Calculated properties

formula & symmetry & case & experimental value & theory & remark & result \\
\hline
monoclinic AlGa$_{2}$InAs$_{4}$ & Cm & lattice fixed to that of InGa$_{2}$AlP$_{4}$ & - & PBE & - & calculated E$_{g}$^dir 1.007 eV \\
trigonal Zn$_{5}$CdS$_{4}$Se$_{2}$ & P3m1 & - & - & MACE-MPA-0+D3(BJ) (machine-learned potential) & - & isotropic shear modulus μ (Hill approximation) 25.34 GPa; Hill-averaged Young's modulus 67.75 GPa; second-order elastic constant C$_{11}$ 104.0 GPa; second-order elastic constant C$_{12}$ 56.53 GPa; second-order elastic constant C$_{13}$ 43.10 GPa; second-order elastic constant C$_{33}$ 130.3 GPa \\
rhombohedral GaAl$_{3}$S$_{6}$ & R3 & - & - & MACE-MPA-0 (machine-learned potential) & - & second-order elastic constant C$_{44}$ 31.35 GPa; ν$_{VRH}$ 0.316; longitudinal sound velocity v$_{l}$ (polycrystalline) 6.784 km s⁻¹; polycrystalline shear wave velocity 3.521 km s⁻¹; Debye characteristic temperature from elastic data 448.5 K \\
trigonal Ga$_{4}$Te$_{2}$SeS & P3m1 & ε$_{biax}$ = +2.4% in the (0001) plane, all other strains zero & - & PBE+D3(BJ) & - & strain energy 9.238 meV per atom; avg. in-plane stress (+ = tension) 2.223 GPa \\
orthorhombic PtTiSi$_{2}$ & Pmmm & under uniaxial strain of -3.6% in the [010] direction, other dimensions fixed & - & PBEsol & doubtful & strain energy 14.37 meV per atom \\
YGe2NbO8 & I-4 & - & - & PBEsol & - & unit-cell edge length a 4.863 Å; lattice constant c 10.68 Å; mass per unit volume 5.984 g/cm3; avg. NN distance r$_{NN}$ 1.841 Å; minimum first-shell distance around O 1.777 Å; first-shell O bond distance (max.) 1.789 Å \\
TmSm2Fe2Si3 & Cmcm & - & - & PBE & - & E$_{form}$ -0.62 eV per atom \\
monoclinic Ge$_{5}$SiN$_{8}$ & Pm & uniaxially strained by +1.5% along [010] & - & HSE06@PBE & - & calculated E$_{gap}$ 3.59 eV \\
trigonal MoWN$_{2}$ & P-3m1 & - & - & PBEsol & - & E$_{form}$ -0.53 eV per atom \\
calcite-type indium(III) borate & - & - & a = 4.823, c = 15.456 Å (calcite type) & r2SCAN & - & unit-cell edge length a 4.850 Å; lattice constant c 15.51 Å; mass per unit volume 5.473 g/cm3; avg. NN distance r$_{NN}$ 1.538 Å; minimum first-shell distance around O 1.379 Å; first-shell O bond distance (max.) 1.379 Å \\
SiC & P3m1 & +2% uniaxial strain along [0001] & unstrained SiC (4H, P63mc): hole mass = 1 m_e (300 K) & r2SCAN & - & reciprocal of the direction-averaged inverse hole effective mass 0.565 mₑ \\
monoclinic W$_{3}$Nb$_{2}$C$_{2}$N$_{3}$ & Pm & +2% (010) biaxial strain & - & LDA & doubtful & strain energy 20.49 meV per atom \\